r2SCAN+rVV10 gives the band of the symmetric B-H stretch of BH2 bonded to Si and Sn (one mode per cell) at the reacting site after the step BH3(g) → BH2* + H* (at the two atoms of one dimer (bare Si and bare Sn)) on clean (2 × 1) Si(001) surface (cell covering 2.4 square nanometres) (remark: not checked against measurements; the product may have lower forms) an infrared intensity per cell for polarization perpendicular to the surface of 18 km/mol. rev-vdW-DF2 gives the band of the antisymmetric C-H stretch of CH3 bonded to N (the lower in wavenumber of 2 such; 4 modes per cell) at the reacting site after the step O-SiMe3* + SiH(NMe2)3 → O-SiH(NMe2)2* + SiMe3(NMe2) (earlier: SiMe3(NMe2) binds at O-H and loses NMe2 as HNMe2) on α-cristobalite SiO2(101) with 4.9 single silanols per nm² (1.6 nm² cell) (remark: not checked against measurements; the product may have lower forms) an infrared intensity per cell for polarization perpendicular to the surface of 54 km/mol. r2SCAN+rVV10 predicts that the band of the Si-O stretch of OH bonded to Si (3 modes per cell) at the reacting site after the step O-H* + Hf(NMe2)4 → O-Hf(NMe2)3* + HNMe2 on β-Si3N4(0001) with 6.0 OH/nm² and 6.0 NH/nm² (cell covering 1.5 square nanometres) (remark: not checked against measurements; the product may have lower forms) has an infrared intensity per cell for polarization perpendicular to the surface of 54 km/mol. r2SCAN+rVV10 gives the band of the scissor of CH2 bonded to C and Zn (one mode per cell) at the reacting site after the step ZnEt2 → ZnEt* + Et* on (2×2)-O/Ru(0001), 0.25 ML in hcp hollow sites (cell covering 1.0 square nanometres) (remark: not checked against measurements; the product may have lower forms) an infrared intensity per cell for polarization perpendicular to the surface of 0.6 km/mol.